Computed values

At the r2SCAN+SOC level, ScNiRh4Ga2 (space group P4/mmm) shows an orbital magnetic moment of rhodium with spins along c of 0.015 Bohr magnetons and an orbital magnetic moment of rhodium with spins along the a axis of 0.010 Bohr magnetons.
According to r2SCAN+SOC, orthorhombic Pd2Ni5V (space group No. 55) has an orbital magnetic moment of palladium with spins along the b axis of 0.011 Bohr magnetons, an orbital magnetic moment of vanadium with spins along the a axis of -0.004 Bohr magnetons and an orbital magnetic moment of palladium with spins along the a axis of 0.010 Bohr magnetons.
According to r2SCAN+SOC, cubic Cr4GaAuS8 (space group No. 216) has an orbital magnetic moment of chromium with spins along c of -0.019 Bohr magnetons.
At the r2SCAN+SOC level, Cr2Fe3Al3 (space group Immm) shows an orbital magnetic moment of chromium with spins along the a axis of -0.005 Bohr magnetons and an orbital magnetic moment of chromium with spins along c of -0.006 Bohr magnetons.